According to SOGGA, BTeF (P3m1) (remark: doubtful) has a mean electron effective mass of 0.36 m_e.

According to vdW-DF-cx, ZnCN2 (R-3m) has a mean electron effective mass of 0.71 m_e.

At the PBEsol level, Zn$_3$Ga$_3$Si$_2$TaO$_{14}$ (P321) shows a mean electron effective mass of 0.33 m_e.

According to PBEsol, AgNaTe (Cmme) has a mean electron effective mass of 0.39 m_e.

According to r2SCAN, Pb4S2SeTe (P4mm) has a mean electron effective mass of 0.91 m_e.

At the optB88-vdW level, TaLaSrBaO$_6$ (Cm) shows a mean electron effective mass of 0.91 m_e.

At the r2SCAN+D4 level, Zn3GaAlO6 (R3m) shows a mean electron effective mass of 0.27 m_e.

According to r2SCAN, Ga$_3$BP$_4$ (R3m) has a mean electron effective mass of 0.24 m_e.